Computed values

A Ga atom (bonded to 5 O at 1.89 to 2.14 Å) in amorphous InGaZnO4 (cooled at 3 K/ps) (defect-free, quenched sample 1) was studied in HSE06 on r2SCAN geometries (remark: such values missed their lab check; a learned potential made the glass), where its ⁷¹Ga C_Q equals 10.7 MHz.